First-principles data

## tetragonal RhHfO2(BO3) in P-421m
r²SCAN results
computed direct gap Eg^dir: 1.83 eV

## monoclinic Gd2Mg2O5 in P21/m
r²SCAN results
computed direct gap Eg^dir: 4.24 eV

## tetragonal K2Ba2OTe2 in I4/mmm
HSE results
computed direct gap Eg^dir: 3.30 eV
computed band gap including spin-orbit coupling: 2.95 eV

## tetragonal MgSe in I-4, nonmagnetic calculation
r²SCAN results
computed direct gap Eg^dir: 2.94 eV
observed: MgSe (zincblende, F-43m): band gap 4.0 eV

## LiAlO2 in I-42d
r2SCANh results
computed direct gap Eg^dir: 7.06 eV
calculated density: 2.74 g/cc
decomposition energy (negative if stable): 36 meV per atom
observed: LiAlO2 (phase not stated): density 2.615 g/cm³

## CrO in P42/mmc
HSE results
computed direct gap Eg^dir: 2.81 eV
calculated density: 4.82 g/cc

## rhombohedral Cs3RbCr3GeBr6Cl6 in R-3m
HSE results
computed direct gap Eg^dir: 1.62 eV

## monoclinic MgCoPdO3 in Cm
r2SCAN+U results
computed direct gap Eg^dir: 0.99 eV